DFT results

The etch step (*O)SiF3 + H2(g) → *OH + SiHF3(g) (H2 breaking the last Si-O back bond; once the site has reacted with 2 HF) on amorphous SiO₂ with a surface OH concentration of 4.1 × 10¹⁴ cm⁻² (Si center with bond distances of 1.56, 1.57 and 1.57 Å to F and 1.60 Å to O before reaction, 1.60 Å bond cleaved, 1.45 nm² simulation cell) was studied in transition-state theory on HSE06-D3(BJ)//r2SCAN+rVV10 with a ωB97M-V cluster correction (remark: r2SCAN+rVV10 missed its lab check on barriers; one patch of a glass that a learned potential made; one site of one small amorphous model; the surface is metastable, as it has a lower form), where its log10 of the elementary-step rate per free surface site in s⁻¹ from the gas at p = 1 Torr and T = 25 °C equals -38.4, its log10 of the elementary-step rate per free surface site in s⁻¹ from the gas at p = 1 Torr and T = 250 °C equals -20.3 and its log10 of the elementary-step rate per free surface site in s⁻¹ from the gas at p = 1 Torr and T = 600 °C equals -10.7.

Lu₂Ni₃Si₅ (space group Ibam) (r2SCAN-optimized geometry with lattice parameters c < a < b) was studied in r2SCAN + Boltzmann transport with a constant mean free path (remark: this method missed its lab check), where its apparent carrier concentration from the magnitude of the mean Hall coefficient at 295 K equals 0.757 ×10²² cm⁻³ and its Hall-effect mobility at 295 K per nm of carrier mean free path equals 3.57 cm²/(V s).

The reaction Hf(NMe2)4 → Hf(NMe2)3* + NMe2* (Hf(NMe2)4 = tetrakis(dimethylamido)hafnium) at a full inhibitor layer of 1-hexyne (bound by BuCCH → C6H9* + ½ H2; 6.1 per nm²), less one molecule per cell, on bare copper(111) (A = 1.48 nm², P = 10 Pa) was studied in transition-state theory on optB88-vdW//r2SCAN+rVV10 (remark: not checked against measurements; a surface atom is drawn up, over an unknown barrier; from a constrained structure, not a true saddle; its electronic state is in doubt; the inhibitors move aside, over an unknown barrier; with estimated vibrations), where its log10 of the rate constant from the adsorbed state in s⁻¹ at 250 °C equals -30.9.

Within LAK on r2SCAN geometries, a Zn atom (bonded to 5 O; 3.69 Å from the defect) at an O vacancy (charge 0; the missing O was bonded to 4 In; nearest metals In at 2.2 Å, In at 2.2 Å, In at 2.4 Å, In at 2.4 Å and In at 3.1 Å) in In-Ga-Zn oxide (amorphous, 4:2:3 metal atomic ratio) (remark: such values missed their lab check; a learned potential made the glass) is found to have a nuclear quadrupole coupling constant C_Q of ⁶⁷Zn of 19.0 MHz.